Computed values

NiAl(110)–CaO(110) interface | r²SCAN+rVV10 with HSE06 band edges | electron Schottky barrier: 1.82 eV
Rh(001)–LaScO3(010) interface | r²SCAN+rVV10 with HSE06 band edges | electron Schottky barrier: 3.16 eV
PtSi/AlP(110) interface | r²SCAN with HSE06 band edges (remark: this method failed a lab check: a barrier's change between two contacts on one III–V crystal; this method failed a lab check: a barrier's change between two nitrides or other such compounds on Si or Ge) | electron Schottky barrier: 0.893 eV | hole Schottky barrier: 1.36 eV
tetragonal SrGa4(101)/chalcopyrite MgGeAs2(110), fit 2 | r²SCAN+rVV10 with HSE06 band edges (remark: this method failed a lab check: a barrier's change between two metals on one substrate) | electron Schottky barrier: 0.866 eV | hole Schottky barrier: 0.647 eV